{"formula": "gas-phase ion-pair formation e⁻ + Co(CO)2(NO)(SMe2) → Co(CO)(NO)(SMe2)⁻ + CO⁺ + e⁻", "xc": "r2SCAN-D4//ωB97X-D3(BJ)", "remark": "not checked against measurements", "thermodynamic threshold energy at 0 K [eV]": 14.82}
{"formula": "clean Ir(111)", "case": "band of the symmetric C-H stretch of CH2 bonded to C and Zn (one mode per cell) at the reacting site after the step ZnEt2 → ZnEt* + Et*, computational cell 1.0 nm² in area", "xc": "rev-vdW-DF2", "remark": "such values missed their lab check in r2SCAN+rVV10; the product may have lower forms", "harmonic frequency [cm^-1]": 2941}
{"formula": "4H-SiC", "sg": "P63mc", "case": "Al on Si's site next to Mg on Si's site, in its lowest form at each charge", "xc": "DD-r2SCAN", "remark": "the spin is unsure; not checked against measurements", "(-/0) defect level above the top of the valence band [eV]": 0.86, "pressure dependence of the (0/-1) level above EV, d(ET − EV)/dP [meV/GPa]": 1, "d[EC − ε(0/-1)]/dP [meV/GPa]": 2}
{"formula": "bond-breaking step H₂O* → OH* + hydrogen adatom on ruthenium (0001) with a preadsorbed CO density of 9.8 nm⁻²", "case": "slab area 1.02 × 10⁻¹⁴ cm² per cell", "xc": "harmonic transition-state theory on RPBE//rev-vdW-DF2", "log₁₀ of the forward rate constant kf (s⁻¹) at 200 °C": 0.1, "log₁₀ of the forward rate constant kf (s⁻¹) at 300 °C": 2.4, "log₁₀ of the forward rate constant kf (s⁻¹) at 400 °C": 4.0, "log₁₀(k_−1/s⁻¹), reverse step, per site with θ = 1 for each reacting adsorbate, T = 300 °C": 2.9}
{"formula": "the reaction MoBr4* + B* → MoBr3* + BBr* on Mo(110) precovered with 23.2 B per nm²", "case": "1.12 nm² cell", "xc": "harmonic transition-state theory on rev-vdW-DF2", "remark": "this method missed its lab check on clean surfaces' barriers; the path may rise further; only an estimate, as no saddle converged; may be too fast, as any rise to the separated fragments isn't counted", "log10 of the forward rate constant in site⁻¹ s⁻¹ at 200 °C and unit coverages": 5.7, "log10 of the forward rate constant in site⁻¹ s⁻¹ at 300 °C and unit coverages": 6.8, "log10 of the forward rate constant in site⁻¹ s⁻¹ at 400 °C and unit coverages": 7.6}
{"formula": "the intermediate in the aqueous cleavage of the Si-N bond of Si(CH2SiH3)(OH)2-NHSiH3 (a cluster model of SiCN) by HF2⁻ with NH4⁺", "case": "3 further explicit waters, etchant at 1 mol/L, its parts already together, associative path; at this point: adduct", "xc": "ωB97M-V/SMD//B3LYP-D4", "Si-N WBO (bond to leaving group)": 0.35, "charge of the central Si in Knizia's intrinsic atomic orbital scheme [e]": 1.80, "IAO charge q(N) of the leaving atom [e]": -0.95, "WBI of the newly formed Si–F bond": 0.51}
{"formula": "amorphous indium-zinc oxide (1:2 In:Zn)", "case": "O atom (neighbours Zn at 1.91 Å (which has 4 O), Zn at 2.00 Å (5 O), In at 2.11 Å (6 O), Zn at 2.40 Å (5 O)), pristine, quenched model 3", "xc": "LAK ΔSCF on r2SCAN geometries", "remark": "not checked against measurements; a learned potential made the glass", "core-electron binding energy shift ΔCEBE of O 1s from the O mean in the defect-free film [eV]": -0.86}
{"formula": "aqueous oxidation of the Si-H bond of Si-H on the dimer of a nine-atom cage cut from Si(100) and capped with H (a cluster model of silicon) by H2O2 with HCl", "case": "one-step oxidation mechanism, with 3 additional explicit waters, etchant as a preformed complex at 1 M", "xc": "LC-ωPBE-D3(BJ)/SMD//B3LYP-D4", "remark": "this method missed its lab check; the change with temperature is unreliable", "lg(k/s⁻¹) per bond from Eyring theory at 80 °C and c(preassociated etchant) = 1 mol/L": -11.4}
{"formula": "ordered Hf₀.₅Zr₀.₅O₂", "sg": "Pc, no. 7", "case": "complex formed by a vacancy on the oxygen sublattice and a substitutional yttrium impurity at the zirconium site (V(O)–Y(Zr)), O position, neighbour shell 1 Hf + 2 Zr averaging 2.11 Å, spin moment 1 μB at q = +2, 0 μB at q = +1", "xc": "DFT (r2SCAN)", "remark": "one charge would lose its carrier to a band; such energies were too low in their lab check", "vertical emission energy for radiative capture of an electron by the defect in charge state +2 [eV]": 3.56}
{"formula": "Si₀.₅Ge₀.₅(100)(2×1) with two H per dimer (one on each atom)", "case": "etch step (*GeH)(*Si)2Si(OH) + H2O(g) → (*GeH)(*Si)Si(OH)2 + *SiH (H2O breaking the Si-Si back bond), 1.22 nm² surface cell, reaction at Si breaking its 2.36 Å bond, initial-state bond distances 1.66 Å (O), 2.35 Å (Si), 2.36 Å (Si) and 2.47 Å (Ge)", "xc": "transition-state theory on RPBE//r2SCAN+rVV10", "remark": "r2SCAN+rVV10 missed its lab check on barriers; one random arrangement of the alloy", "log10 of the reaction rate per free site in s⁻¹ from the gas phase at 1 Torr and 25 °C": -24.1, "log10 of the reaction rate per free site in s⁻¹ from the gas phase at 1 Torr and 250 °C": -13.0, "log10 of the reaction rate per free site in s⁻¹ from the gas phase at 1 Torr and 600 °C": -7.0}
{"formula": "amorphous indium-zinc oxide (1:5 In:Zn)", "case": "Zn atom (bonded to 4 O; 3.55 Å from the defect) at an O vacancy holding two H (charge +2; as one H on metal and a hydroxyl; the missing O was bonded to 4 Zn; nearest metals Zn at 1.7 Å, Zn at 2.0 Å, Zn at 2.2 Å, Zn at 2.6 Å and In at 3.1 Å)", "xc": "LAK on r2SCAN geometries", "remark": "such values missed their lab check; a learned potential made the glass; includes a lasting rearrangement of the glass", "⁶⁷Zn NQCC (C_Q) [MHz]": -52.2}
{"formula": "a Si vacancy near the interface of SiO2 on Si0.75Ge0.25(110) strained to Si", "case": "2.6 Å into the Si0.75Ge0.25 from interface 2, at a site bonded to 2 Ge + 2 Si", "xc": "HISS", "remark": "one site in one model; the same calculation in HSE06 missed its lab check", "defect transition level (-1/-2) above EV of Si₀.₇₅Ge₀.₂₅ [eV]": 1.16}
{"formula": "F occupying the oxygen site in amorphous 1:3:2 In-Ga-Zn oxide", "case": "on a threefold-coordinated O site with Ga neighbors at 1.85, 1.87 and 1.89 Å in the pristine host", "xc": "hybrid DFT (HSE06)", "remark": "a learned potential made the glass; not checked against measurements; one site in one model", "energy of the oxygen vacancy filling reaction with half a molecule of F₂ (defect charge 0 unfilled and +1 filled, Fermi level at the conduction band minimum, negative if favoured) [eV]": -3.63, "energy of the oxygen vacancy filling reaction with half a molecule of F₂ (defect charge +2 unfilled and +1 filled, Fermi level at the conduction band minimum, negative if favoured) [eV]": -3.36}
{"formula": "HF-adsorbed anatase TiO₂(001) (10.9 HF/nm², initially bare)", "case": "removal of one surface atom as TiF4(g), periodic surface cell, 1.28 nm² in area", "xc": "rev-vdW-DF2//r2SCAN+rVV10", "remark": "not checked against measurements; a rebuilt layer, which a real surface needn't reach; an upper bound; the starting surface has a lower form", "energy of removal at the most favourable site found, using surface ligands where any are needed [eV]": 2.49}
{"formula": "bare Al(111)", "case": "ordered monolayer of the amine C10H6F17N (R-NH2 → RNH2*, R = 1H,1H,2H,2H-perfluorodecyl), 2.42 molecules per nm², 1 per cell", "xc": "BEEF-vdW on rev-vdW-DF2 geometries", "remark": "not checked against measurements", "work function of the surface without the monolayer [eV]": 4.27}
{"formula": "pristine (001) facet of C54-type TiSi₂", "case": "F atom (bonded to Si, and to Ti of the surface) of intact adsorbed SiF2, coverage 0.64 × 10¹⁴ cm⁻²", "xc": "RPBE ΔSCF on r2SCAN+rVV10 geometries", "remark": "its lab check passed, but had no case like this; the thin slab distorts; the surface is metastable, as it has a lower form; a bond of the surface opens", "F 1s core-level binding energy relative to EF (calibrated against one experimental peak) [eV]": 685.87}
{"formula": "aqueous-phase Si–N bond scission by F⁻/NH₄⁺ in the SiN_x model cluster Si(NHSiH₃)₂(OH)-NHSiH₃", "case": "3 additional explicit water molecules, 1 M preassociated etchant, associative pathway", "xc": "PBE0-D3(BJ)/SMD//B3LYP-D4", "remark": "this method missed its lab check; the change with temperature is unreliable; ωB97M-V's Si-N barriers are far below those from measured etch rates", "lg(k/s⁻¹) per bond from Eyring theory at 80 °C and c(preassociated etchant) = 1 mol/L": 3.9}
{"formula": "amorphous indium-gallium oxide (1:5 In:Ga)", "case": "O atom (bonded to 2 In and 1 Ga; 2.88 Å from the defect) at an O vacancy holding one H (charge -1; as H on metal; the missing O was bonded to 3 Ga; nearest metals Ga at 1.8 Å, Ga at 1.8 Å, Ga at 2.0 Å, Ga at 3.3 Å and Ga at 3.6 Å)", "xc": "DFT (r2SCAN)", "remark": "such values missed their lab check; a learned potential made the glass; metals trap two of the electrons, and in HSE06 such forms are almost never as stable as charge +1", "¹⁷O QCC (C_Q) [MHz]": 4.29, "asymmetry parameter of the nuclear quadrupole interaction": 0.49}
{"formula": "Cl-passivated Si(111) (one Cl per top-layer Si)", "case": "recoil ejection of Si from the surface, outward kick perpendicular to the surface on the Si atom (4 Si-Si surface bonds, 2.83 Å below the top atom), 1.15 nm² supercell at 0 K, one trajectory after 14.1 eV recoil", "xc": "r2SCAN molecular dynamics", "potential energy gain after 49.03 fs [eV]": 7.97, "potential energy gain after 57.19 fs [eV]": 8.64, "potential energy gain after 67.77 fs [eV]": 9.97, "potential energy gain after 80.15 fs [eV]": 11.35, "potential energy gain after 92.57 fs [eV]": 11.88, "potential energy gain after 110.62 fs [eV]": 11.27}
{"formula": "tantalum(III) nitride", "sg": "P6̄2m, no. 189", "case": "interstitial phosphorus atom (Pᵢ), another low-energy configuration, substitutional P on the N sublattice with the ejected N left off-lattice, P with 5 Ta and 3 N neighbors and 0.19 Å from the closest N site of the perfect crystal", "xc": "RPBE on rescaled r2SCAN geometries", "remark": "not checked against measurements; the small cell strains the interstitial, raising its energy", "site energy relative to the r2SCAN minimum, P surrounded by 5 N and 5 Ta with displaced host N, ZPE-uncorrected [eV]": 0.13}
{"formula": "dicopper oxide", "sg": "Pn3̄m, no. 224", "case": "substitutional chlorine impurity at the oxygen site (Cl(O)), μ_tot(q = 0) = 1 μB, μ_tot(q = -1) = 0 μB, q = -1 in a metastable atomic configuration", "xc": "DD-r2SCAN", "remark": "it has rearranged away from the named sites; one charge is never the lowest (negative U)", "(-/0) defect level above the top of the valence band [eV]": 1.44, "(-/0) defect level below the bottom of the conduction band [eV]": 0.70}
{"formula": "NiAl", "sg": "Pm-3m", "case": "randomly placed Sn atoms on Al sites, 6.1 per 100 lattice sites, or 12% of the Al sites", "xc": "DFT-PBEsol", "typical Sn–Sn nearest-neighbor distance [Å]": 3.69, "typical separation of Sn from its nearest Al neighbour [Å]": 2.89, "typical separation of Sn from its nearest Ni neighbour [Å]": 2.54, "typical Al–Al nearest-neighbor distance [Å]": 2.83, "typical separation of Al from its nearest Ni neighbour [Å]": 2.45, "typical Ni–Ni nearest-neighbor distance [Å]": 2.81}
{"formula": "amorphous 5:1:6 indium-gallium-zinc oxide", "case": "In atom (neighbours O at 2.18, 2.23, 2.24, 2.25 and 2.30 Å; H at 1.77 Å; nearest metal Zn at 2.96 Å; 1.77 Å from the defect) at interstitial H (charge -1; as H on metal; nearest metals In at 1.8 Å, In at 1.9 Å, In at 2.8 Å, Ga at 3.1 Å and In at 3.5 Å)", "xc": "HSE06 on r2SCAN geometries", "remark": "such values missed their lab check, which had only other elements; a learned potential made the glass; usually not the lowest form at this charge; includes a lasting rearrangement of the glass", "QCC C_Q for In-115 [MHz]": -239, "asymmetry parameter of the nuclear quadrupole interaction": 0.43}
{"formula": "amorphous indium-zinc oxide (5:1 In:Zn)", "case": "In atom (bonded to 5 O at 2.04 to 2.24 Å), pristine, quenched model 4", "xc": "r2SCAN with semicore states", "remark": "such values missed their lab check, which had only other elements; a learned potential made the glass", "QCC C_Q for In-115 [MHz]": 101}